First-principles data

* bare TiN(100), reaction HfCl4 → HfCl3* + Cl* at a full inhibitor layer of acetylacetone (enol) (bound by Hacac → C5H7O2* + ½ H2; 3.4 per nm²), less one molecule per cell,, 1.78 nm² cell, gas at 10 Pa: transition-state theory on optB88-vdW//r2SCAN+rVV10 (remark: not checked against measurements; from a constrained structure, not a true saddle; the rate leaves out the wait in a deeper state, so may be far too fast; the top may be a constrained point on the way into the layer; with estimated vibrations) log10 of the rate constant of the reverse reaction in s⁻¹ at 250 °C -3.7
* bare W(110) surface, reaction MoOF4 → MoOF3* + F* at a full inhibitor layer of acetic acid (bound by AcOH → C2H3O2* + ½ H2; 7.4 per nm²), 1.48 nm² periodic slab, gas held at 10 Pa: transition-state theory on rev-vdW-DF2//r2SCAN+rVV10 (remark: not checked against measurements; an unconfirmed saddle; each molecule is taken to wait as the bound ion; its electronic state is in doubt; the inhibitors move aside, over an unknown barrier; the top may be a constrained point on the way into the layer; with estimated vibrations) log10 of the rate constant of the reverse reaction in s⁻¹ at 400 °C 0.5
* bare Ru(0001), reaction Ru(tmm)(CO)3 → Ru(tmm)(CO)2* + CO* (Ru(tmm)(CO)3 = tricarbonyl(trimethylenemethane)ruthenium) at a full inhibitor layer of (dimethylamino)dimethyl(octyl)silane (bound by SiMe2(nOct)(NMe2) → SiC12H28N* + ½ H2; 1.9 per nm²), less one molecule per cell,, 1.57 nm² cell, gas at 10 Pa: transition-state theory on r2SCAN+rVV10 (remark: not checked against measurements; from a constrained structure, not a true saddle; the rate leaves out the wait in a deeper state, so may be far too fast; the reference layer relaxed to a lower form; the top may be a constrained point on the way into the layer; with estimated vibrations) log10 of the rate constant of the reverse reaction in s⁻¹ at 250 °C -16.6, log10 of the probability of reaction per gas-surface collision at 250 °C -0.6
* bare amorphous HfO2, reaction [C6H5N]H* + Ru(EtCp)2 → [C6H5N]Ru(EtCp)* + EtCpH (Ru(EtCp)2 = bis(ethylcyclopentadienyl)ruthenium) at a full inhibitor layer of aniline (bound by aniline → C6H6N* + H*; 1.7 per nm²), 1.19 nm² cell, gas at 10 Pa: transition-state theory on r2SCAN+rVV10 (remark: not checked against measurements; one patch of a glass that a learned potential made; with estimated vibrations) log10 of the rate constant of the reverse reaction in s⁻¹ at 250 °C 4.7, activation energy from the local Arrhenius slope for gaseous product desorption at 250 °C 0.64 eV, common logarithm of k_des in s⁻¹ for the volatile product at 250 °C 11.5, log10 of the probability of reaction per gas-surface collision at 250 °C -26.9
* bare Co(0001) surface, reaction C2H5O* + H2O → EtOH + OH* at a full inhibitor layer of ethanol (bound by EtOH → C2H5O* + ½ H2; 5.4 per nm²), 1.47 nm² periodic slab, gas held at 10 Pa: transition-state theory on r2SCAN+rVV10 (remark: this method missed its lab check on layers' densities and losses; the top comes before the co-reactant splits) log10 of the rate constant of the reverse reaction in s⁻¹ at 250 °C 10.8, log10 of the probability of reaction per gas-surface collision at 250 °C -6.5
* amorphous WO3 with 4.1 OH per nm² (a model of tungsten's native oxide), reaction O-H* + Mo(NMe2)4 → O-Mo(NMe2)3* + HNMe2 (Mo(NMe2)4 = tetrakis(dimethylamido)molybdenum), 1.46 nm² cell, gas at 10 Pa: transition-state theory on HSE06-D3(BJ)//r2SCAN+rVV10 (remark: r2SCAN+rVV10 missed its lab check on sticking probabilities; a lower path may exist; its electronic state is in doubt; one patch of a glass that a learned potential made) log10 of the rate constant of the reverse reaction in s⁻¹ at 250 °C 6.0, log10 of the probability of reaction per gas-surface collision at 250 °C 0.0
* bare Mo(110) surface, reaction Ta(NtBu)(NMe2)3 → C10H26N4Ta* + H* (by C-H scission; Ta(NtBu)(NMe2)3 = (tert-butylimido)tris(dimethylamido)tantalum) at a full inhibitor layer of (dimethylamino)trimethylsilane (bound by SiMe3(NMe2) → SiC5H14N* + ½ H2; 2.0 per nm²), 1.54 nm² periodic slab, gas held at 10 Pa: transition-state theory on optB88-vdW//r2SCAN+rVV10 (remark: not checked against measurements; a product has no bond to the surface, and might desorb; with estimated vibrations) log10 of the rate constant of the reverse reaction in s⁻¹ at 250 °C 7.2
* OH-terminated hexagonal La2O3(0001) at a coverage of 10.0 OH nm⁻², reaction [C6H6N]* + HfCl4 → Cl* + [C6H6N]HfCl3 at a full inhibitor layer of aniline (bound by aniline + OH* → C6H6N* + H2O; 3.3 per nm²), 1.20 nm² periodic slab, gas held at 10 Pa: transition-state theory on optB88-vdW//r2SCAN+rVV10 (remark: not checked against measurements; from a constrained structure, not a true saddle; in the adsorbed product the ligand only bridges to the surface; other bonds change too; the constraint may raise the top; the products lie above the transition state; the slab has a lower form; the surface has many forms, and lower ones may exist; with estimated vibrations) log10 of the rate constant of the reverse reaction in s⁻¹ at 250 °C 4.5
* bare Cu(111) surface, reaction Ru(tmm)(CO)3 → Ru(tmm)(CO)2* + CO* (Ru(tmm)(CO)3 = tricarbonyl(trimethylenemethane)ruthenium) at a full inhibitor layer of pivalic acid (bound by tBuCOOH → C5H9O2* + ½ H2; 3.4 per nm²), less one molecule per cell,, 1.48 nm² periodic slab, gas held at 10 Pa: transition-state theory on optB88-vdW//r2SCAN+rVV10 (remark: not checked against measurements; an unconfirmed saddle; the inhibitors move aside, over an unknown barrier; with estimated vibrations) log10 of the rate constant of the reverse reaction in s⁻¹ at 250 °C 5.1, log10 of the one-way (forward) rate per site in s⁻¹ at 250 °C, with no reverse reaction -0.9
* wurtzite CoO(0001) with 5.7 bridging OH per nm² (a model of cobalt's native oxide), reaction MoCl5 → MoCl4* + Cl* at a full inhibitor layer of 3-hexyne (bound by hexyne + H* → C6H11*; 2.8 per nm²), less one molecule per cell,, 1.40 nm² cell, gas at 10 Pa: transition-state theory on optB88-vdW//r2SCAN+rVV10 (remark: not checked against measurements; a surface atom is drawn up, over an unknown barrier; this method nearly closes the oxide's gap; with estimated vibrations) log10 of the rate constant of the reverse reaction in s⁻¹ at 400 °C 9.5
* θ-TaN(0001), with a full layer of NH in the places of the next N, reaction N-H* + MoO2Cl2 → N-MoO2Cl* + HCl, 0.89 nm² periodic slab, gas held at 10 Pa: transition-state theory on optB88-vdW//r2SCAN+rVV10 (remark: r2SCAN+rVV10 missed its lab check on sticking probabilities; a structure isn't fully relaxed; its electronic state is in doubt; with estimated vibrations) log10 of the rate constant of the reverse reaction in s⁻¹ at 250 °C -1.4
* a-MoO3 with 4.1 OH/nm² (Mo native oxide model), reaction O-H* + HfCl4 → O-HfCl3* + HCl at a full inhibitor layer of pyridine (bound by pyridine → C5H4N* + H*; 2.0 per nm²), 1.46 nm² periodic slab, gas held at 10 Pa: transition-state theory on optB88-vdW//r2SCAN+rVV10 (remark: not checked against measurements; a structure isn't fully relaxed; from a constrained structure, not a true saddle; its electronic state is in doubt; one patch of a glass that a learned potential made; with estimated vibrations) log10 of the rate constant of the reverse reaction in s⁻¹ at 250 °C 9.6
* amorphous Si3N4 with 4.3 NH2 and 4.3 NH per nm², reaction NH2* + HexSH → C6H13S* + NH3 (HexSH = hexanethiol), 1.16 nm² cell, gas at 10 Pa: transition-state theory on HSE06-D3(BJ)//r2SCAN+rVV10 (remark: r2SCAN+rVV10 missed its lab check on sticking probabilities; its edge-sharing tetrahedra may be unusually reactive; one patch of a glass that a learned potential made; the slab has a lower form) log10 of the rate constant of the reverse reaction in s⁻¹ at 250 °C 0.7
* OH-terminated amorphous InGaZnO4 (6.9 OH nm⁻²), reaction O-H* + Hf(NEtMe)4 → O-Hf(NEtMe)3* + HNEtMe (Hf(NEtMe)4 = tetrakis(ethylmethylamido)hafnium), 2.33 nm² periodic slab, gas held at 10 Pa: transition-state theory on optB88-vdW//r2SCAN+rVV10 (remark: r2SCAN+rVV10 missed its lab check on sticking probabilities; one patch of a glass that a learned potential made; other bonds change too; the slab has a lower form) log10 of the rate constant of the reverse reaction in s⁻¹ at 250 °C 7.4, log10 of the probability of reaction per gas-surface collision at 250 °C 0.0
* bare Pt(111), reaction C4H9S* → C4H9* + S* at a full inhibitor layer of butanethiol (bound by BuSH → C4H9S* + ½ H2; 5.4 per nm²), 1.67 nm² cell: transition-state theory on optB88-vdW//r2SCAN+rVV10 (remark: r2SCAN+rVV10 missed its lab check on layers' densities and losses; the products may lie far above their lowest places; the reference surface relaxed to a lower form; with estimated vibrations) log10 of the rate constant of the reverse reaction in s⁻¹ at 250 °C 6.6
* OH-terminated amorphous Al2O3 (7.2 OH nm⁻²), reaction acetone → acetone* (bound by its C and its O, with one of the surface's OH pulled off it and onto the C in the product's settled form), 1.11 nm² periodic slab, gas held at 10 Pa: transition-state theory on optB88-vdW//r2SCAN+rVV10 (remark: r2SCAN+rVV10 missed its lab check on sticking probabilities; a lower path may exist; one patch of a glass that a learned potential made; the slab has a lower form) log10 of the rate constant of the reverse reaction in s⁻¹ at 250 °C 6.8